Formula; Symmetry; Method; Remark; ΔE_f [eV/atom]
CaIr2Al9; P6/mmm; DFT (LDA); doubtful: it includes the strain energy of another functional's geometry; -0.5
TiAlV2C4; C2/m; DFT (LDA); doubtful: it includes the strain energy of another functional's geometry; -0.4
YbNi4P2; No. 136; DFT (r2SCAN); -; -0.8
TaWC; No. 164; r²SCAN+SOC; -; -0.4